Computed values

CaMg7 in P-6m2, hexagonal | PBEsol (remark: doubtful) | ΔH_mix from the P63/mmc end members Mg and Ca 4.685 meV atom⁻¹